## m-hafnium(IV) oxide, Mn_Hf defect, charge +1, spin 2, about C1 symmetry, nucleus: O with 3 Hf at 2.14 to 2.19 Å, 2.87 Å from the atom with the most spin
HSE06 results
remark: the ground state is unsure
¹⁷O principal hyperfine coupling constant (smallest in magnitude): 16.9 MHz
principal component of A(¹⁷O) with the second-largest magnitude: 17.0 MHz
¹⁷O A-tensor eigenvalue of largest magnitude: -72.1 MHz
core-polarization contribution to the ¹⁷O isotropic hyperfine coupling constant: 25.1 MHz

## quartz (silicon(IV) oxide) in P3221, No. 154, C_O–P_Si complex, charge +1, spin 1, about C1 symmetry, nucleus: O with 2 Si at 1.61 to 1.62 Å, 2.7 Å from the atom with the most spin
HSE06 results
¹⁷O principal hyperfine coupling constant (smallest in magnitude): -7.76 MHz
principal component of A(¹⁷O) with the second-largest magnitude: -8.74 MHz
¹⁷O A-tensor eigenvalue of largest magnitude: -15.4 MHz
core-polarization contribution to the ¹⁷O isotropic hyperfine coupling constant: 1.98 MHz